DFT results

formula	space group	theory	electron effective mass m* [m_0]
MgAlInSiO6	R3	MVS	0.38